{"compound": "WO3", "space_group": "P21/c", "system": "Br on O's site, on the 4e site with 2 W neighbours at a mean 1.97 Å", "method": "DD-RSH-CAM", "remark": "this charge state isn't settled", "distance from the Br atom to its nearest neighbour, O (charge +6) [Å]": 1.70, "displacement of the Br atom from the lattice site (charge +6) [Å]": 2.24, "distance from the Br atom to its nearest neighbour, O (charge +5) [Å]": 1.73, "displacement of the Br atom from the lattice site (charge +5) [Å]": 1.75, "distance from the Br atom to its nearest neighbour, W (charge +1) [Å]": 2.47, "displacement of the Br atom from the lattice site (charge +1) [Å]": 0.82}